Mg6Rh2Pd (P-3m1), (10-10)-oriented surface, 7.8 Å thick film by DFT-PBEsol -> surface energy 1.41 J/m²